Simulation summary

r²SCAN+rVV10 predicts that ScCoNi3As4 [Pm] has an average volume per atom of 14.6 Å^3/atom.
r²SCAN+rVV10 gives VCu2S2 [P2/m] a ΔHf of -0.39 eV atom⁻¹.